formula; symmetry; case; functional; Seebeck coefficient α with DOS-proportional scattering at a p-type doping level of 10²¹ cm⁻³ and 600 K [μV/K]
Tl4SnTe3; I4/mcm; temperature: 600, bands: hse06, doping: 21; Boltzmann transport with scattering in proportion to the density of states (r2SCAN's bands fitted to HSE06's, with spin-orbit coupling); -7
ZnGaAlGeN4; I-4; temperature: 600, bands: hse06, doping: 21; Boltzmann transport with scattering in proportion to the density of states (r2SCAN's bands fitted to HSE06's, with spin-orbit coupling); 140
Ag3PSe4; C2; temperature: 600, bands: hse06, doping: 21; Boltzmann transport with scattering in proportion to the density of states (r2SCAN's bands fitted to HSE06's, with spin-orbit coupling); 104
stannite-type Cu2ZnSiS4; -; temperature: 600, bands: hse06, doping: 21; Boltzmann transport with scattering in proportion to the density of states (r2SCAN's bands fitted to HSE06's, with spin-orbit coupling); 61